DFT results

According to optB88-vdW//rev-vdW-DF2, the surface dissociation step CH3I* + * → CH3* + I* on Al/Ni-terminated NiAl(110) (remark: the same calculation in rev-vdW-DF2 missed its lab check) has an activation barrier from the adsorbed reactant of 0.51 eV and an energy of the transition state relative to the gas-phase reactant of 0.01 eV.

At the r²SCAN molecular dynamics level, one impact of a neutral 6.8 eV Xe atom on bare Pt(111) (incident at 30° from the normal, on a line that passes 1.18 Å from Pt at the top and 1.58 Å from Pt at the top, slab at 0 K, depths below the host's highest atom, negative above it) (remark: one trajectory, not a mean) shows a kinetic energy of the projectile (at 1.3 fs) of 6.87 eV, a kinetic energy of the projectile (at 24 fs) of 6.92 eV, a kinetic energy of the projectile (at 44.4 fs) of 6.85 eV, a kinetic energy of the projectile (at 65.1 fs) of 6.34 eV, a kinetic energy of the projectile (at 88.1 fs) of 3.40 eV and a kinetic energy of the projectile (at 93.9 fs) of 2.51 eV.

At the r2SCAN level, interstitial boron impurity at the Σ5 (310)[001] symmetric tilt grain boundary of CsCl-type RhAl (lowest-energy site, one solute atom per 0.84 nm²) shows a shortest B-Rh distance from the solute of 2.20 Å, a shortest B-Al distance from the solute of 2.30 Å, a Bader charge of the B solute of -0.49 e, a Hirshfeld magnetic moment of the B solute of 0.00 μB and a Voronoi volume of the B solute of 9.7 Å³.

According to r2SCAN, the •Ga≡N3 defect near the interface of SiO2 on polar-face Al0.25Ga0.75N (0.6 Å into the Al0.25Ga0.75N from interface 1, the metal face, (0001), of Al0.25Ga0.75N against SiO2, total charge 0, reaction: among the atoms of Ga• + HF, a step that breaks O-H and forms O-H) (remark: one path at one site in one model; a more direct path may be much lower; more than one step, with one saddle converged; not checked against measurements) has an energy of the transition state relative to the neutral dangling bond alone and HF in the gas of -0.01 eV.

According to HSE06-D3(BJ)//r²SCAN+rVV10, the etch step *In + *PH + HF(g) + NH3(g) → *In-F + *PH-H + NH3(g) (HF splitting its H-F bond over In and PH, with NH3 as the proton's relay) on InP(100)-(2×2), ending in P dimers with one H each (1.39 nm^2 surface supercell) (remark: not checked against measurements) has an activation barrier (from the adsorbed state) of 0.94 eV, a transition-state energy (relative to the separated reactants) of -0.21 eV and a reverse barrier (from the adsorbed products) of 0.44 eV.

According to r²SCAN+rVV10//rev-vdW-DF2, star-C4 adsorbed on Mo(110) (star-C4: three bare carbon atoms around a fourth) (remark: the same calculation in rev-vdW-DF2 missed its lab check) has a formation energy (against CH4(g) and H2(g)) of 6.27 eV.

According to scalar-relativistic CCSD(T), an isolated pair of neutral Cl and Ag atoms (lowest electronic state found, spin-unrestricted) (remark: unlike r2SCAN's) has a net number of unpaired spins (0.4 Å apart) of 0.00.

At the HSE06 on r²SCAN+rVV10 geometries level, a free-standing (010) slab of monoclinic (P21/c) HfO2 with 6 cation layers (with 3 adsorbed H2O per face in a 26 Å² surface unit cell) (remark: the same calculation in r2SCAN+rVV10 missed its lab check) shows a surface energy (mean of both faces, relative to the crystal and free H2O at 0 K) of -0.4 J/m² and an energy change from the bare film (per H2O taken up, negative if favorable) of -1.014 eV.

According to PBEsol ΔSCF on r²SCAN+rVV10 geometries, a surface O atom (bonded to Si, and to Ga of the adsorbate; accepting an H bond from O; 0.4 Å below the adsorbate-free surface's top heavy atom) beside the adsorbed product of the step O-H* + GaEt3 → O-GaEt2* + C2H6 on SiO2(101) (α-cristobalite, single SiOH: 4.9 nm⁻²) (θ = 0.61 nm⁻²) (remark: its lab check passed, but had no case like this; the product may have lower forms) has a core-level O 1s binding energy (from the vacuum level of the adsorbate-free surface, calibrated to one measured line) of 536.43 eV and a core-level O 1s binding-energy shift (relative to the substrate's own line) of -1.51 eV.

According to RPBE-D3//r²SCAN+rVV10, NF3 adsorbate on non-crystalline InGaZnO4 with an areal density of 6.9 OH groups per nm² (molecular adsorption, coverage 0.86 nm⁻²) (remark: not checked against measurements; one small patch, and a learned potential made the glass; the surface is metastable, as it has a lower form; at best metastable, as a reacted form is lower in r2SCAN+rVV10) has an adsorption energy (negative if bound) of -0.15 eV.

At the scalar-relativistic r²SCAN level, the H–Ru pair (neutral atoms, isolated) (lowest electronic state found, unrestricted calculation) shows an expectation value of S² (0.25 Å apart) of 3.75, an expectation value of S² (0.3 Å apart) of 3.75, an expectation value of S² (0.35 Å apart) of 3.75, an expectation value of S² (0.4 Å apart) of 3.75, an expectation value of S² (0.45 Å apart) of 3.75 and an expectation value of S² (0.5 Å apart) of 3.75.

At the PBE0-D3(BJ)//ωB97X-D3(BJ) level, gaseous IrCl3(NH2) (name: amidotrichloroiridium) (remark: not checked against measurements) shows a vertical ionization energy of 9.50 eV, an adiabatic ionization energy of 8.91 eV and a vertical electron affinity of 3.25 eV.

At the HSE06 + Boltzmann transport with a constant mean free path level, Zr3AlN (space group No. 63) (r²SCAN geometry, a < c < b setting) (remark: the same calculation in r2SCAN missed its lab check; so anisotropic that a polycrystal's value can lie far from the mean) shows an ordinary weak-field Hall coefficient at 295 K (negative if electron-like) (field along a) of 16.8 ×10⁻¹⁰ m³/C, an ordinary weak-field Hall coefficient at 295 K (negative if electron-like) (field along b) of 1.24 ×10⁻¹⁰ m³/C, an ordinary weak-field Hall coefficient at 295 K (negative if electron-like) (field along c) of -2.41 ×10⁻¹⁰ m³/C and an ordinary weak-field Hall coefficient at 295 K (negative if electron-like) (averaged over directions) of 5.20 ×10⁻¹⁰ m³/C.

According to r²SCAN on HSE06 geometries, H in an interstitial position in GaAs (charge 0, spin 1/2, about C3v symmetry, nucleus: As with 4 Ga at 2.44 to 2.45 Å, 8.54 Å from the atom with the most spin, mean of 3 alike) (remark: this charge is never the stable one; the isotropic part lacks core polarization; in a test radical the isotropic part was over 25% off the all-electron value) has an isotropic ⁷⁵As hyperfine coupling a of 50.9 MHz and an axial ⁷⁵As hyperfine coupling b (A∥ = a + 2b) of 3.10 MHz.

At the r2SCAN level, an O atom (bonded to 2 In and 1 Ga; 3.10 Å from the defect) at interstitial H (charge +1; as a hydroxyl; nearest metals In at 2.6 Å, Zn at 2.6 Å, In at 2.7 Å, In at 2.8 Å and Ga at 3.2 Å) in amorphous In-Ga-Zn oxide (In:Ga:Zn = 4:1:1) (remark: not checked against measurements; a learned potential made the glass; without the cell's charged background, about 0.2 eV higher per unit of positive charge; with the core hole its sign may differ) shows an initial-state O 1s binding-energy shift (relative to its element's mean in the defect-free film) of -0.11 eV and an initial-state O 1s binding-energy shift (relative to the same atom without the defect) of 0.04 eV.

According to LDA, polar orthorhombic (space group No. 29) HfO2 co-substituted with La (6.25% of cation sites) and Y (6.25% of cation sites) plus compensating O-site vacancies (3.12% of O sites) (stress-free, one Hf28La2Y2O62 SQS, homogeneous ferroelectric reversal, oxygen shifting across the cation planes via the Pbcm phase) (remark: the same calculation in r2SCAN+rVV10 missed its lab check; real films switch at far lower fields) has an intrinsic coercive field from the path's steepest slope (forward) of 27.3 MV/cm and an intrinsic coercive field from the path's steepest slope (backward) of 17.6 MV/cm.

At the optB88-vdW//rev-vdW-DF2 level, CH3NH* dissociation to CH2NH* + H* at the (10-15) surface of ruthenium (remark: the same calculation in rev-vdW-DF2 missed its lab check) shows an activation barrier from the adsorbed reactant of 0.62 eV.

At the rev-vdW-DF2//r²SCAN+rVV10 level, the reaction 1/2 H2(g) → H(surface) on Ir(100) slab, initially bare, with H surface coverage of 0.9 atoms per square nanometre (1.18 nm^2 surface supercell) (remark: r2SCAN+rVV10 missed its lab check) shows a mean reaction energy (from zero up to this coverage) of -0.63 eV.

At the r²SCAN + T-matrix level, P at the O position in corundum-type Ga2O3 (q = -1) (remark: not checked against measurements; the defect's scattering is probably a little low; a weak resonance can come from the cell's size) shows a resonant phonon-scattering frequency of 2.4 THz.

At the r2SCAN level, Na interstitial at the C-core 30° basal Shockley partial dislocation in SiC (space group No. 186) (4H polytype, Burgers vector 1/3⟨1-100⟩, line along ⟨11-20⟩, glide plane (0001), core structure: glide set, with its core atoms paired along the line, one defect per 12.3 Å of line) shows a distance from Na to its nearest atom (at the core, charge +1) of 2.26 Å, a Löwdin charge of Na (at the core, charge +1) of 0.82 e, a distance of its best site from the core's centre (charge +1) of 0.4 Å and an excess Voronoi volume of its best site in the clean core (charge +1) of 3.5 %.

At the LDA level, Y/Ta co-substituted Pca2₁ ZrO2 (Y on 6.25% of cation sites, Ta on 6.25% of cation sites) (σ = 0, Zr28Y2Ta2O64 SQS (one configuration), monodomain, direction 1 = longest axis, direction 3 = +P defined from the fluorite structure) (remark: not checked against measurements) shows an elastic constant C11 of 394 GPa, an elastic constant C22 of 389 GPa, an elastic constant C33 of 366 GPa, an elastic constant C23 of 133 GPa, an elastic constant C13 of 128 GPa and an elastic constant C12 of 164 GPa.

According to B2GP-PLYP-D3(BJ)//ωB97X-D3(BJ), the gas-phase dissociative ionization e⁻ + TiCl2I → TiClI⁺ + Cl + 2 e⁻ (remark: not checked against measurements) has a thermochemical threshold energy at 0 K of 12.34 eV.

According to r2SCAN, the Ga–N complex (Ga_Si–N_Si) in Si (charge 0, C3v symmetry, atom: the defect's N, with 3 Si as neighbours) has an on-site force constant (stiffest axis, with all other atoms held) of 16.0 eV/Å², an on-site force constant (middle axis, with all other atoms held) of 15.8 eV/Å² and an on-site force constant (softest axis, with all other atoms held) of 5.42 eV/Å².

At the r2SCAN level, an O vacancy near the interface of amorphous Al2O3 on amorphous InGa3Zn2O8 (5.0 Å into the amorphous InGa3Zn2O8 from interface 1, at a site bonded to 2 Ga + 2 Zn) (remark: one site in one model; the glass itself may hold the carrier; includes a wider rearrangement of the stack; not converged with the cell's size; a lower structure may be missing; the same calculation in HSE06 missed its lab check) shows a transition level above valence band of amorphous InGa3Zn2O8 (+2/0) of 1.57 eV.

At the HSE06 level, substitutional Re on the Mo site next to Te vacancy in freestanding 2H-MoTe2 monolayer (remark: such sites, shapes and spins missed their lab check) shows a net spin moment (charge +1) of 0.0 μB, a distance from the Re atom to its nearest neighbour, Te (charge +1) of 2.64 Å, a Bader charge of the Re atom (charge +1) of 0.00 e, a distance from the Re atom to its nearest neighbour, Te (charge 0) of 2.63 Å, a Bader charge of the Re atom (charge 0) of 0.06 e and a distance from the Re atom to its nearest neighbour, Te (charge -1) of 2.65 Å.

According to CCSD(T)//PBE0-D3(BJ), the gas-phase reaction SiMe(NMe2)3 + H2O → Si(NMe2)3(OH) + CH4 has a reaction enthalpy at 298 K of -116.7 kJ/mol.

At the ωB97M-V//ωB97X-D3(BJ) level, gaseous RuI(CO)3⁺ (cation of: tricarbonyliodoruthenium) shows a ground-state spin multiplicity of 1.

According to r²SCAN + Landauer transport, the bcc W(110) / L10 TiAl(101) junction (bottom → top, 12:6 surface cells, ε_max = 2.4%, close-packed rows ∥) (remark: this method missed its lab check on sharp joins of pure metals; an idealized interface; may not be converged; its magnetic state is unsure) has a specific resistance of one spin channel alone (spin up) of 5.38 fΩ m² and a specific resistance of one spin channel alone (spin down) of 5.85 fΩ m².

According to ωB97M-V/SMD//B3LYP-D4, aqueous Si–O hydrolysis (cluster: Si(OH)3-OSiH3, model for: SiO2, reagent: H2O, assisting species: HF) (plus 3 explicit H2O, etchant conc. 1 M, proceeding associatively) (remark: this method missed its lab check) has a Gibbs energy barrier at 25 °C (largest rise from the reactants or any minimum reached first) of 86.9 kJ/mol, a log10 of the Eyring rate per bond in s⁻¹ (25 °C, 1 mol/L of etchant) of -2.4 and a log10 of the second-order Eyring rate constant per bond in L mol⁻¹ s⁻¹ (25 °C, dilute limit) of -2.4.

At the harmonic transition-state theory on optB88-vdW//rev-vdW-DF2 level, splitting of adsorbed cyclo[CH(SiH)CHCHCHCH] into adsorbed Cp and adsorbed SiH on the Si-terminated (111) facet of CoSi2 (remark: the same calculation in rev-vdW-DF2 missed its lab check on barriers; the barrier may be too low, as DFT didn't follow the whole path) shows a log10 of the forward rate constant in s⁻¹ (200 °C) of 0.9, a log10 of the forward rate constant in s⁻¹ (300 °C) of 2.8, a log10 of the forward rate constant in s⁻¹ (400 °C) of 4.2 and a log10 of the backward rate constant in s⁻¹ (300 °C, per site at unit coverages) of 5.5.

According to ωB97M-V//ωB97X-D3(BJ), the gas-phase dissociation InCl3(NCMe)⁺ → InCl2(NCMe) + Cl⁺ (NCMe: acetonitrile) (remark: not checked against measurements) has a dissociation energy at 0 K of 7.16 eV.

At the r²SCAN+rVV10//rev-vdW-DF2 level, the sublimation 1/2 Ga2(C7H10NO)2(Me)4(s) → GaC9H16NO(g) (C7H10NO has SMILES [O-]N=C1CC2CCC1C2) (molecular solid crystallizing in C2/c, primitive cell containing 2 formula units) (remark: the same calculation in rev-vdW-DF2 missed its lab check on differences between like compounds) shows a static sublimation energy (no vibrations) of 179.0 kJ/mol and a sublimation enthalpy at 298 K (estimated as the static energy minus 2RT) of 174.1 kJ/mol.